B2GP-PLYP-D3(BJ)//ωB97X-D3(BJ) gives the gas-phase dissociative ionization e⁻ + In(C5Me5)Me → In(C5Me5) + CH3⁺ + 2 e⁻ (remark: not checked against measurements) a thermochemical threshold at 0 K of 9.98 eV.

B2GP-PLYP-D3(BJ)//ωB97X-D3(BJ) predicts that the gas-phase dissociative electron attachment e⁻ + InCl2Br → InClBr⁻ + Cl (remark: not checked against measurements) has a thermochemical threshold at 0 K of 0.24 eV.

PBE0-D3(BJ)//ωB97X-D3(BJ) predicts that the gas-phase dissociative ionization e⁻ + SO2Cl2 → SO2Cl + Cl⁺ + 2 e⁻ (remark: not checked against measurements) has a thermochemical threshold at 0 K of 15.52 eV.

ωB97M-V//ωB97X-D3(BJ) predicts that the dissociative attachment of a free electron to SiHF3 (gas phase, products SiF3⁻ and H) (remark: not checked against measurements) has a thermochemical threshold at 0 K of 1.74 eV.